{"compound": "Zr substituting for Al at the Σ5 (310)[001] symmetric tilt grain boundary in RhAl with the CsCl structure", "system": "one solute atom per 0.84 nm²", "method": "DFT (PBEsol)", "remark": "not checked against measurements", "ΔE_seg for the lowest-energy segregation site, bulk RhAl substitutional reference (negative = attractive) [eV]": -1.08}